According to r2SCAN+rVV10, the reaction Nb-O + H2O → Nb-OH + H-O of one molecule with one Nb-O bond in amorphous Nb2O5 network (single site chosen for a low-energy TS and product: bond length 1.86 Å, Nb under attack bound to 5 O, departing O bound to 2 Nb with a bond angle of 110°) (remark: this method missed its lab check on reaction energies; a learned potential made the glass; other bonds change too; the search is unsure in glasses with a metal; the attacked bond doesn't fully break; counted from a lower form of the glass) has a G(products) − G(reactants) at 25 °C with each gas at 1 bar of -0.85 eV, a G(products) − G(reactants) at 400 °C with each gas at 1 bar of -0.24 eV and a G(products) − G(reactants) at 900 °C with each gas at 1 bar of 0.53 eV.
At the transition-state theory on optB88-vdW//r2SCAN+rVV10 level, the reaction Mo(CO)6 → Mo(CO)5* + CO* at a full inhibitor layer of CF3COOH (bound by CF3COOH → C2OF3* + O* + ½ H2; 3.4 per nm²) on bare W(110) (1.48 nm² cell, gas at 10 Pa) (remark: not checked against measurements; a higher saddle may lie on the way; the inhibitors move aside, over an unknown barrier; with estimated vibrations) shows a log10(forward TOF / s⁻¹) at 250 °C, without the back reaction of -1.7.
At the rev-vdW-DF2 level, the reaction Rh(acac)3(g) + 3/2 CH3CH2OH(g) → Rh(s) + 3 Hacac(g) + 3/2 CH3CHO(g) (Hacac: acetylacetone (enol), acac: acetylacetonate) (remark: this method missed its lab check, putting depositions too far uphill) shows an electronic contribution to the reaction energy of 0.50 eV, a reaction Gibbs energy at 200 °C with all gaseous species at partial pressures of 1 bar of -1.58 eV, a reaction Gibbs energy at 300 °C with all gaseous species at partial pressures of 1 bar of -1.96 eV and a reaction Gibbs energy at 400 °C with all gaseous species at partial pressures of 1 bar of -2.32 eV.
According to PBEsol with a finer k-mesh on r2SCAN+rVV10 geometries, a short-circuited Pd(001)/PbTiO3(001)/Pd(001) capacitor with a tetragonal P4mm film (16 cation planes thick, ending in TiO2 below and PbO above, fcc Pd strained to fit the film, abrupt single-domain model, at the bottom electrode) (remark: the same calculation in r2SCAN+rVV10 missed its lab check; carriers spilled into the film in r2SCAN+rVV10, so barriers and fields reflect a pinned band edge, not the interface; includes any change in the interface's bonding) has a change in electron Schottky barrier height on polarization reversal (P away from minus toward the electrode) of 1.06 eV.
At the ωB97M-V//ωB97X-D3(BJ) level, the gas-phase dissociation TeMe⁺ → Te⁺ + CH3 (remark: not checked against measurements) shows a ΔE of dissociation at 0 K of 2.89 eV.
According to HSE06 on r2SCAN geometries, a Zn atom (bonded to 4 O; 3.92 Å from the defect) at an O vacancy (charge 0; the missing O was bonded to 1 In and 3 Zn; nearest metals In at 1.6 Å, Zn at 1.8 Å, Zn at 2.2 Å, Zn at 2.6 Å and In at 3.2 Å) in amorphous InGaZnO4 (remark: such values missed their lab check; a learned potential made the glass) has a ⁶⁷Zn quadrupolar coupling constant C_Q of 24.6 MHz.
According to ωB97M-V//PBE0-D3(BJ), the gas-phase reaction Zr(OtBu)4 + HF → ZrF(OtBu)3 + tBuOH (remark: not checked against measurements; the saddle lies below the separated products; the reactants first form a complex; the barrier from the reactants' complex may be much higher) has a one-step enthalpic barrier at 298 K, measured from the isolated reactants of -49.0 kJ/mol, a ΔG‡ (298 K, 1 bar), one step, relative to separated reactants of 5 kJ/mol, a ΔG‡ (500 K, 1 bar), one step, relative to separated reactants of 43 kJ/mol and a ΔG‡ (700 K, 1 bar), one step, relative to separated reactants of 81 kJ/mol.
According to rev-vdW-DF2//r2SCAN+rVV10, the reaction O-H* + Mo(C6H6)2 → O-Mo(C6H6)(C6H6·H)* at a full inhibitor layer of acetic acid (bound by AcOH + OH* → C2H3O2* + H2O; 3.4 per nm²), less one molecule per cell, on amorphous SiO2 surface with an OH density of 4.1 nm⁻² (in-plane cell area 1.45 nm²) (remark: not checked against measurements; a spectator ligand has slipped on or left its metal; a structure isn't fully relaxed; one patch of a glass that a learned potential made; the slab has a lower form) has a reaction energy from the separated reactants to the adsorbed products of 0.51 eV.